DD-PBE0 on HSE06 geometries run on hexagonal BN, O(N)–V(B) complex, at the measured lattice, charge -1, spin 1/2, about C2v symmetry, nucleus: B with 3 N at 1.44 to 1.46 Å, 3.8 Å from the atom with the most spin, mean of 2 alike finished: isotropic hyperfine parameter a for ¹¹B = 5.15 MHz, ¹¹B anisotropic hyperfine constant b (A∥ = a + 2b) = 0.71 MHz, C_Q(¹¹B) = 3.70 MHz, net unpaired spin inside the atomic Voronoi polyhedron = 0.003 electrons